crystal	space group	system	functional	remark	result
orthorhombic SrPtIn	Pnma	cell setting with b < a < c	DFT (r2SCAN)	-	cell parameter a 7.619 Å; lattice parameter b 4.542 Å; c 8.499 Å
gallium(III) arsenide (GaAs)	-	carbon–hydrogen complex (C_As–Hᵢ), charge 0, C3v symmetry, local vibrational mode: the 2nd highest of 4, a bend or wag of H across its bond to C, 2-fold degenerate	DFT (r2SCAN)	-	KE(defect H)/KE(mode) 0.80; KE(defect C)/KE(mode) 0.19
α-cristobalite SiO₂(101) surface with 4.9 single silanol groups per nm²	-	C atom (in C7H11HfN; bonded to 3 H and N; one of 2 alike) of the adsorbed product of the step O-Hf(C5H5)(NMe2)2* + H → O-Hf(C5H5)(NMe2)* + HNMe2 (earlier: HfCp(NMe2)3 binds at O-H and loses NMe2 as HNMe2), 0.61 nm⁻² coverage	r2SCAN on r2SCAN+rVV10 geometries	the product may have lower forms	net Bader charge of the carbon atom in the ground state 0.34 e; QTAIM charge of C in the presence of the core hole, including the hole's charge -0.78 e; ΔN_Bader of the adsorbate (core-hole state minus ground state, overestimates charge transfer) 0.11
TiN(100) (clean surface)	-	reaction MoO2Cl2 → MoO2Cl* + Cl* at a full inhibitor layer of diethyl sulfide (bound by Et2S → C2H5S* + C2H5*; 2.2 per nm²), surface cell area 1.78 nm²	rev-vdW-DF2//r2SCAN+rVV10	not checked against measurements	ΔE_rxn (separated reactants → adsorbed products) -2.71 eV